Computed values

DD-RSH-CAM predicts that the Pd_Y defect in Al3YN4 (Cm) (an ordered alloy) has a dNN(Pd–N) at q = +3 of 1.81 Å, an off-centre displacement of the Pd atom at charge +3 of 0.68 Å, a dNN(Pd–N) at q = +1 of 1.92 Å, an off-centre displacement of the Pd atom at charge +1 of 0.02 Å, a dNN(Pd–N) at q = 0 of 2.05 Å and an off-centre displacement of the Pd atom at charge 0 of 0.06 Å.